Calculated properties

r²SCAN+rVV10 predicts that orthorhombic perovskite barium hafnium sulfide has a calculated density of 5.62 g/cc, a signed distance to the hull of all other phases (positive above) of -28 meV per atom and an E_coh of 5.79 eV per atom.
r²SCAN's bands fitted to HSE06's (with spin-orbit coupling) predicts that NaAgIn2Se4 (space group R-3m, rhombohedral) (temperature: 600, bands: hse06, carriers: holes, doping: 19) has an E_g used (HSE06+SOC) of 0.71 eV.
r2SCAN predicts that Ga2Al3Ge10P5 (space group Pmm2, orthorhombic) has an atomic volume of 21.6 Å^3/atom.
Boltzmann equation in PET-MAD, on a structure that the potential relaxed and DFT didn't predicts that CaHfW2N6 (space group C2/c, monoclinic) (temperature: 300) has a proportion of lattice thermal conductivity due to interband phonon tunnelling at 300 K (Boltzmann transport, machine-learned interatomic potential) of 7.80 %, a 4-phonon scattering normalised by total scattering for heat-transporting modes at 300 K (phonon Boltzmann equation, MLFF) of 7.1 %, a phonon mean free path at 50% cumulative lattice thermal conductivity at 300 K (BTE, machine-learning potential) of 21.7 nm, a MLIP lattice thermal conductivity in the a direction at 300 K from the phonon BTE of 3.57 W m⁻¹ K⁻¹, a BTE-calculated LTC along the b axis at 300 K using a machine-learning force field (MLFF) of 3.58 W m⁻¹ K⁻¹ and a phonon thermal conductivity along the c axis at 300 K from the BTE with an ML potential of 5.78 W m⁻¹ K⁻¹.
r2SCAN gives SiC2 (silicon dicarbide) (space group P42/mmc, tetragonal) an atomic volume of 11.4 Å^3/atom.
HSE06 gives AuGa5Te8 (space group P-42m) a calculated direct band gap of 0.98 eV.
r2SCAN gives Ge3P4 (space group I-42m, tetragonal) an optical dielectric constant calculated with r2SCAN of 13.34.
HSE06 predicts that InV3O8 (space group P1, triclinic) (remark: without scattering by spins) has a lattice thermal conductivity along the a axis at 300 K from the Boltzmann transport equation with HSE06 of 3.95 W m⁻¹ K⁻¹, a κ_lat along the b axis at 300 K from the phonon Boltzmann equation in HSE06 of 3.92 W m⁻¹ K⁻¹, a κ_L,c (300 K, BTE, HSE06) of 2.74 W m⁻¹ K⁻¹, a mean phonon thermal conductivity κ_ph at 300 K for isotopically pure material (Boltzmann transport, HSE06) of 3.60 W m⁻¹ K⁻¹ and a lattice thermal conductivity along the most conductive direction at 300 K from the Boltzmann transport equation with HSE06 of 4.30 W m⁻¹ K⁻¹.
r2SCAN predicts that Mg2CoH6 (space group Fm-3m, cubic) has a resistivity scaling figure of merit ρ_0 × λ of 23.2 10⁻¹⁶ Ω m², a ρλ along the best axis of 23.2 10⁻¹⁶ Ω m², a ρ × λ (worst-case axis) of 23.2 10⁻¹⁶ Ω m² and a current spin polarization P (majority minus minority) of 29 %.
r2SCAN gives Sc2CuN (space group R-3m) a maximum atomic magnetic moment μ_max of 0.12 Bohr magnetons, a saturation magnetic polarisation J_s of 0.00 T, a magnitude of the spin polarization at the Fermi level of 0.00 % and a lowest energy among non-FM spin configurations, referenced to FM of -5 meV per magnetic atom.
r2SCAN gives Ta4CoGe (space group Cmme, orthorhombic) a formation energy per atom of -0.28 eV per atom.
r2SCAN gives CaDyTiNbO4N2 (space group Pc, monoclinic) a formation energy per atom of -2.78 eV per atom.
r²SCAN+rVV10 predicts that ScHf3S6 (space group C2/m, monoclinic) has a second-largest principal plasma energy ħω_p as a fraction of the largest of 0.95, an α_sol (flat surface) of 57 %, a daylight transmittance at a film thickness of 10 nm of 77 %, a −ε′/ε″ (633 nm) of 0.03, an optical reflectance for 633 nm light of 28 % and a reflectivity difference ΔR between polarisations at λ = 633 nm of 16 points.
Boltzmann transport with scattering in proportion to the density of states (r²SCAN's bands fitted to HSE06's, with spin-orbit coupling) predicts that LaScPd2Bi2 (space group R3m) (temperature: 300, bands: hse06, doping: 20) has a Seebeck coefficient at 300 K and an electron concentration of 10²⁰ cm⁻³ with a scattering rate proportional to the density of states of -180 uV/K and a Seebeck coefficient α at 300 K for 10²⁰ cm⁻³ hole doping with relaxation time τ ∝ 1/DOS of 34 uV/K.
r²SCAN+rVV10 gives Ge3SiO8 (space group Cmmm, orthorhombic) a calculated energy gap of 3.27 eV.
r²SCAN+rVV10 predicts that Ra7BaPd2Te2 (space group P3m1, trigonal) has a formation energy per atom of -0.81 eV per atom.